Calculations on a free-standing (101) slab of polar orthorhombic (Pca21) HfO2 with 8 cation layers (peroxide-type oxygen adsorption on both sides, 1 O per side per 36 Å² cell, polar c-axis) with r²SCAN+rVV10 (remark: not checked against measurements; it may have no barrier to the lower form; only metastable) yield a mean cation Bader charge in cation layer 1 (counted from the polarization's positive face) of 2.58 e, a mean cation Bader charge in cation layer 2 (counted from the polarization's positive face) of 2.63 e, a mean cation Bader charge in cation layer 3 (counted from the polarization's positive face) of 2.66 e, a mean cation Bader charge in cation layer 4 (counted from the polarization's positive face) of 2.66 e, a mean cation Bader charge in cation layer 5 (counted from the polarization's positive face) of 2.66 e and a mean cation Bader charge in cation layer 6 (counted from the polarization's positive face) of 2.68 e.

Calculations on a free-standing Hf0.5Zr0.5O2 slab (parent phase: non-polar orthorhombic Pbcn, orientation: (010), cation layers: 8) (bare slab with cations ordered in alternating Hf and Zr planes, Miller indices for a 4.9 × 5.7 × 5.2 Å cell) with r²SCAN+rVV10 (remark: not checked against measurements) yield a mean cation Bader charge in cation layer 1 (counted from the face with the higher vacuum level) of 2.60 e, a mean cation Bader charge in cation layer 2 (counted from the face with the higher vacuum level) of 2.67 e, a mean cation Bader charge in cation layer 3 (counted from the face with the higher vacuum level) of 2.68 e, a mean cation Bader charge in cation layer 4 (counted from the face with the higher vacuum level) of 2.68 e, a mean cation Bader charge in cation layer 5 (counted from the face with the higher vacuum level) of 2.68 e and a mean cation Bader charge in cation layer 6 (counted from the face with the higher vacuum level) of 2.68 e.

Calculations on a T-phase (P42/nmc) ZrO2 (001) film with 6 layers of metal ions and vacuum on both sides (indexing cell 3.6 Å × 3.6 Å × 5.2 Å, O-to-NH substitution density of 2 per 26 Å² per side) with r²SCAN+rVV10 (remark: not checked against measurements) yield a mean cation Bader charge in cation layer 1 (counted from the surface, mean of both faces) of 2.51 e, a mean cation Bader charge in cation layer 2 (counted from the surface, mean of both faces) of 2.66 e and a mean cation Bader charge in cation layer 3 (counted from the surface, mean of both faces) of 2.68 e.